First-principles data

crystal & symmetry & case & theory & remark & ΔE$_{f}$ [eV] \\
\hline
SnZrNb2S8 & P2/m & neutral Sn-on-Nb antisite (site 2 of 2), 24-atom cell, from the pure elements & HSE06+D3(BJ) & doubtful: it includes the strain energy of another functional's geometry & 1.62 \\
La$_{2}$Rh$_{3}$Co$_{2}$B$_{4}$ & Fmmm, no. 69 & neutral La vacancy, 33-atom supercell, elemental reference states & r²SCAN+rVV10 & - & 3.15 \\
Sn$_{5}$Ge$_{3}$Si$_{4}$ & P1, no. 1 & neutral Ge vacancy (next to 1 Ge, 2 Si and 1 Sn), 24-atom supercell, elemental reference states & DFT-r2SCAN & doubtful & 1.59 \\
Ti$_{2}$FeCoSb$_{2}$ & R3m, no. 160 & neutral Sb vacancy (next to 1 Co and 3 Fe), 24-atom supercell, elemental reference states & SevenNet-0 (machine-learned potential) & - & 3.24 \\
In3Ga3P2As4 & P3m1 & neutral In vacancy (next to 1 As and 3 P), 48-atom cell, from the pure elements & r²SCAN+D3(BJ)-ATM & doubtful & 4.15 \\
Ti2Sn3SSe9 & P1 & neutral Se vacancy (site 7 of 9), 30-atom cell, from the pure elements & rVV10 & - & 0.75 \\
CdHgZn2Se4 & Pm & neutral Se vacancy (next to 2 Cd, 1 Hg and 1 Zn), 32-atom cell, from the pure elements & DFT-r2SCAN & - & 1.59 \\
Y$_{3}$Pd$_{8}$Cu & Cm, no. 8 & neutral Pd vacancy (site 2 of 4), 36-atom supercell, elemental reference states & PET-OMAD-S (machine-learned potential) & - & 1.71 \\
PtAl$_{3}$ & Cmcm, no. 63 & neutral Al vacancy (3-fold site), supercell of 32 atoms, under aluminum-rich conditions & PET-OMAD-S (machine-learned potential) & - & 1.33 \\
Ti$_{2}$V$_{2}$CrC$_{5}$ & R3m, no. 160 & neutral Ti vacancy (site 2 of 2), 40-atom supercell, elemental reference states & DFT-PBEsol & - & 7.39 \\
MgNi6Ga8 & R-3 & neutral Mg-on-Ga antisite (6-fold site), 30-atom cell, from the pure elements & DFT-PBEsol & - & 0.64 \\
CaPb$_{4}$S$_{5}$ & Immm, no. 71 & neutral Pb vacancy (site 1 of 2), 30-atom supercell, elemental reference states & DFT-PBEsol & - & 2.39 \\
Sr2Pt4Zn3Al & P-4m2 & neutral Zn vacancy (4-fold site), 40-atom cell, from the pure elements & DFT-PBEsol & - & 1.62 \\
Pt$_{7}$Al & Fm$\bar{3}$m, no. 225 & neutral Pt vacancy (next to 2 Al and 10 Pt), supercell of 32 atoms, under aluminum-rich conditions & DFT-PBEsol & - & 0.78 \\
La6SiP2Se3 & C2/m & neutral H interstitial, 36-atom cell, from the pure elements & DFT-PBEsol & - & -0.26 \\
Ca$_{6}$RhPt & P$\bar{3}$1c, no. 163 & neutral Rh vacancy, 32-atom supercell, elemental reference states & PET-MAD-S 1.6 (machine-learned potential) & - & 0.88 \\
Hf6NiSe2 & P31m & neutral H interstitial, 27-atom cell, from the pure elements & PET-OMat-S (machine-learned potential) & - & -0.30 \\
BaH$_{2}$O$_{7}$Br$_{2}$ & C2/c, no. 15 & neutral Br vacancy, 24-atom supercell, elemental reference states & DFT-HSE06 & - & 0.87 \\
YPt$_{2}$Pd & P4/mmm, no. 123 & neutral native Pd interstitial, 32-atom supercell, elemental reference states & DFT-r2SCAN & - & 1.96 \\
Li2CaThTe4 & P2/m & neutral Li vacancy (site 2 of 2), 32-atom cell, from the pure elements & PET-MAD-S 1.6+D3(BJ) (machine-learned potential) & - & 2.32 \\
BaGd2O4 & Fd-3m & neutral Ba interstitial, 28-atom cell, from the pure elements & DFT-r2SCAN & doubtful: a label or description may not fit the structure that was computed & 2.70 \\
neptunium diboride (NpB$_{2}$) & P6/mmm, no. 191 & neutral B vacancy, supercell of 24 atoms, under boron-rich conditions & DFT-r2SCAN & - & 2.52 \\
UNi$_{2}$P$_{2}$ & I4/mmm, no. 139 & neutral P on the Ni site, 25-atom supercell, elemental reference states & DFT-r2SCAN & doubtful & 2.57 \\
CuGa$_{5}$Te$_{8}$ & P$\bar{4}$2m, no. 111 & neutral Ga vacancy (site 2 of 2), 28-atom supercell, elemental reference states & N12 & doubtful: it includes the strain energy of another functional's geometry & 2.11 \\
Ga$_{7}$P$_{6}$Sb & R3m, no. 160 & neutral P vacancy (site 6 of 6), 42-atom supercell, elemental reference states & PET-OMat-S (machine-learned potential) & - & 2.94 \\
ScNiF$_{5}$ & C2/c, no. 15 & neutral Ni vacancy, 28-atom supercell, elemental reference states & r²SCAN+rVV10 & not the ground state; doubtful: the run may have ended in a false, metastable or unconverged electronic or spin state & 6.35 \\
Mg$_{2}$GaGe & P2$_{1}$/m, no. 11 & neutral Ge vacancy, 32-atom supercell, elemental reference states & DFT-HSE06 & doubtful: it includes the strain energy of another functional's geometry & 1.03 \\
MgCd2Zn4S7 & Cm & neutral S vacancy (site 3 of 7), 28-atom cell, from the pure elements & DFT-PBEsol & - & 2.88 \\
Ga$_{5}$AlN$_{5}$As & P3m1, no. 156 & neutral Ga vacancy (site 2 of 5), 48-atom supercell, elemental reference states & DFT-r2SCAN & doubtful: it includes the strain energy of another functional's geometry & 3.67 \\
SnSi4C & Cm & neutral C vacancy (next to 4 Si), 36-atom cell, from the pure elements & optB88-vdW & doubtful: it includes the strain energy of another functional's geometry & 0.20 \\
Ti$_{2}$MoNi$_{9}$ & P4/mmm, no. 123 & neutral Ni on the Ti site, 48-atom supercell, elemental reference states & DFT-PBEsol & - & 0.73 \\
ThTl$_{2}$F$_{6}$ & P$\bar{6}$2m, no. 189 & neutral native Tl interstitial, 27-atom supercell, elemental reference states & DFT-PBEsol & doubtful: the cell, or its vacuum, may be too small for this result & 1.84 \\